DFT results

Formula  Space group  Method  Reflectance at 450 nm [%]  Reflectance at 550 nm [%]  Reflectance at 633 nm [%]  Reflectance at 650 nm [%]
LaRu4P4  P4/mmm  r²SCAN  45  48  46  46
KAu  Pm-3m  r²SCAN  36  34  31  30